{"compound": "SnPd₅", "space_group": "Pmmn, orthorhombic", "system": "on the lattice of Pd5Al", "method": "DFT (PBEsol)", "electronic density of states near the Fermi level (within about 0.4 eV) [states/eV per atom]": 0.690, "VRH shear modulus G [GPa]": 69.72, "Hill Young's modulus E_H [GPa]": 192.0, "ν_H": 0.377, "aggregate compressional wave velocity V_P [km s⁻¹]": 5.301, "polycrystalline transverse sound velocity [km s⁻¹]": 2.356}
{"compound": "GaFe₂AgTe₄", "space_group": "Fmm2, orthorhombic", "method": "r2SCAN meta-GGA", "remark": "not the ground state", "electronic density of states near the Fermi level (within about 0.4 eV) [states/eV per atom]": 0.584, "spin polarization P close to the Fermi level [%]": -66.61, "maximum local spin moment [μB]": 3.329}